Q: What does HISS give for a Si-on-C antisite defect neighboring a missing C atom (Si_C–V_C) in 4H-SiC (space group No. 186) (one C(h) and one C(k) site, total magnetic moment 1 μB in charge state +1 and 0 μB in charge state 0, metastable configuration for charge +1) (remark: such values missed their lab check)?
A: The emission width at 0 K (electron capture at charge +1) is 0.39 eV and the emission width at 0 K (hole capture at charge 0) is 0.40 eV.

Task: estimate the HISS result for a La-for-Hf substitution neighboring interstitial Cu (La_Hf–Cu_i) in m-HfO2 (spin magnetic moments of 1 and 0 μB in charge states -1 and -2, respectively) (remark: one charge is never the lowest (negative U); the host also self-traps holes; such values missed their lab check).
Answer: emission width at 0 K (hole capture at charge -2) 0.52 eV